Calculated properties

When the etch step (*O)3Si(CH3) + H2O(g) → (*O)2Si(CH3)(OH) + *OH (H2O breaking the Si-O back bond) on non-crystalline SiO₂ carrying 4.1 Si-CH₃ moieties per nm² (Si center with bond distances of 1.61, 1.64 and 1.66 Å to O and 1.84 Å to C before reaction, 1.66 Å bond cleaved, 1.45 nm² simulation cell) is calculated with r²SCAN+rVV10 (remark: may include the release of crowding strain; one patch of a glass that a learned potential made; one site of one small amorphous model), the change in the cell's outward dipole (with the products adsorbed, from the surface before the step) is 0.18 e Å. We ran r²SCAN+rVV10 on the etch step (*Si)2(*SiCl)Si• + XeF2(g) → (*Si)2(*SiCl)SiF + XeF(g) (the dangling bond taking F from XeF2) on (2×1) Si(100) with one chlorine atom chemisorbed on each atom of the surface dimers (supercell cross-section 1.18 nm²) and found that its change in the cell's outward dipole (after the step, with any gaseous product gone, from the surface before the step) is -0.08 e Å. We ran r²SCAN+rVV10 on the etch step (*N)2(*NH)Si(OH) + HF(g) + NH3(g) → (*N)(*NH)SiF(OH) + *NH + NH3(g) (HF breaking the Si-N back bond (to *N), with NH3 as the proton's relay) on β-Si3N4(0001) with 6.0 OH and 6.0 NH per nm² (1.50 nm² cell) (remark: the surface is metastable, as it has a lower form) and found that its change in the cell's outward dipole (after the step, with any gaseous product gone, from the surface before the step) is 0.18 e Å. We ran r²SCAN+rVV10 on the etch step (*GeH)(*Si)2SiH + HCl(g) → (*GeH)(*Si)SiHCl + *SiH (HCl breaking the Si-Si back bond) on Si0.5Ge0.5(100)-(2×1), with one H on each dimer atom (at the Si that starts bonded to H at 1.49, Si at 2.35, Si at 2.36 and Ge at 2.46 Å, whose 2.36 Å bond breaks, 1.22 nm² cell) (remark: one random arrangement of the alloy) and found that its change in the cell's outward dipole (at the transition state, from the surface before the step) is -0.22 e Å, its Hirshfeld charge of the reacting Cl atom (at the transition state) is -0.23 e, its Hirshfeld charge of the reacting H atom (at the transition state) is -0.04 e and its change in the cell's outward dipole (with the products adsorbed, from the surface before the step) is -0.14 e Å. When the etch step XeF2(g) → 2 F (each on 1 Ge) + Xe (near the surface, with no covalent bond to it) (XeF2 breaking its Xe-F bond) on bare Ge(100), with buckled dimers (p(2×2)) (1.28 nm² cell) is calculated with r²SCAN+rVV10, the change in the cell's outward dipole (with the products adsorbed, from the surface before the step) is -0.29 e Å.